DFT results

## Ca1 La13 Zr2 (Amm2), intermediate pair
r2SCAN results
shortest distance between the two Ca atoms: 6.331 Å